Simulation summary

formula, case, theory, remark, isotropic HFCC for lanthanum-139 [MHz], axial component T of the ¹³⁹La A-tensor (A∥ = a_iso + 2T) [MHz]
A-type La2O3, "La-site vacancy, charge -2, spin 1/2, about Cs symmetry, nucleus: La with 7 O at 2.33 to 2.78 Å, 2.78 Å from the atom with the most spin", DD-PBE0 on HSE06 geometries, this charge is never the stable one; the state is in doubt; the isotropic part lacks core polarization, -1.05, 4.61